First-principles data

## Tl3Y2LaS3TeSe2 (Cm)
r²SCAN results
enthalpy of formation: -1.63 eV atom⁻¹